{"formula": "B₂PAs", "sg": "I4̄2d", "case": "uniaxially strained by -4.5% along [110]", "xc": "HISS", "computed E_gap [eV]": 1.74}